Compound, Space group, Theory, Result
triclinic Fe2BaRbBr8, P-1, r2SCAN+U+rVV10, "electrons per atom (filled shells, Br 4p) 5.6; band centre from the Fermi level (filled shells, Br 4p) -2.46 eV"
tetragonal Co4ZrCaP4, P4/mmm, r2SCAN, "electrons per atom (filled shells, Zr 4d) 3.2; band centre from the Fermi level (filled shells, Zr 4d) -3.23 eV; electrons per atom (filled shells, Co 3d) 8.0; band centre from the Fermi level (filled shells, Co 3d) -2.43 eV; electrons per atom (filled shells, P 3p) 3.8; band centre from the Fermi level (filled shells, P 3p) -5.37 eV"
Mg5Au4, P63/mcm, r2SCAN, "electrons per atom (filled shells, Au 5d) 9.8; band centre from the Fermi level (filled shells, Au 5d) -4.97 eV"
orthorhombic Y(CO3)(OH), P212121, r2SCAN, "electrons per atom (filled shells, Y 4d) 1.1; band centre from the valence band top (filled shells, Y 4d) -3.12 eV; electrons per atom (filled shells, H 1s) 0.3; band centre from the valence band top (filled shells, H 1s) -4.67 eV; electrons per atom (filled shells, C 2p) 1.4; band centre from the valence band top (filled shells, C 2p) -6.01 eV"
La2Zn4In3Ga, P-4m2, r2SCAN, "electrons per atom (filled shells, Ga 4p) 2.5; band centre from the Fermi level (filled shells, Ga 4p) -2.83 eV"
CaV(CO3)2, R-3, r2SCAN+U, "electrons per atom (filled shells, V 3d) 3.5; band centre from the valence band top (filled shells, V 3d) -0.79 eV; electrons per atom (filled shells, C 2p) 1.4; band centre from the valence band top (filled shells, C 2p) -8.76 eV; electrons per atom (filled shells, O 2p) 4.8; band centre from the valence band top (filled shells, O 2p) -5.95 eV"
monoclinic Sn2GaY8, C2/m, r2SCAN, "electrons per atom (filled shells, Sn 5s) 1.3; band centre from the Fermi level (filled shells, Sn 5s) -7.74 eV; electrons per atom (filled shells, Sn 5p) 3.2; band centre from the Fermi level (filled shells, Sn 5p) -2.45 eV"
tetragonal CuKCs4O2S, P4/mmm, r2SCAN+rVV10, "electrons per atom (filled shells, Cs 5p) 5.9; band centre from the valence band top (filled shells, Cs 5p) -9.34 eV; electrons per atom (filled shells, K 3p) 5.9; band centre from the valence band top (filled shells, K 3p) -15.14 eV; electrons per atom (filled shells, Cu 3d) 9.5; band centre from the valence band top (filled shells, Cu 3d) -1.97 eV"
rhombohedral Au3CuSc4, R-3m, r2SCAN, "electrons per atom (filled shells, Sc 3d) 1.9; band centre from the Fermi level (filled shells, Sc 3d) -2.31 eV; electrons per atom (filled shells, Cu 3d) 9.7; band centre from the Fermi level (filled shells, Cu 3d) -3.07 eV; electrons per atom (filled shells, Au 5d) 9.6; band centre from the Fermi level (filled shells, Au 5d) -5.32 eV"
monoclinic Bi2SnPd8, C2/m, r2SCAN, "electrons per atom (filled shells, Pd 4d) 9.4; band centre from the Fermi level (filled shells, Pd 4d) -2.74 eV; electrons per atom (filled shells, Sn 5s) 1.3; band centre from the Fermi level (filled shells, Sn 5s) -8.23 eV; electrons per atom (filled shells, Sn 5p) 2.5; band centre from the Fermi level (filled shells, Sn 5p) -4.03 eV"
triclinic UK4O5, P-1, r2SCAN, "electrons per atom (filled shells, K 3p) 6.0; band centre from the valence band top (filled shells, K 3p) -12.29 eV; electrons per atom (filled shells, U 6d) 1.7; band centre from the valence band top (filled shells, U 6d) -2.53 eV; electrons per atom (filled shells, U 5f) 2.4; band centre from the valence band top (filled shells, U 5f) -1.43 eV"
hexagonal ZnIrY, P-62m, r2SCAN, "electrons per atom (filled shells, Y 4d) 2.2; band centre from the Fermi level (filled shells, Y 4d) -2.86 eV; electrons per atom (filled shells, Ir 5d) 8.4; band centre from the Fermi level (filled shells, Ir 5d) -2.45 eV; electrons per atom (filled shells, Zn 3d) 10; band centre from the Fermi level (filled shells, Zn 3d) -7.22 eV"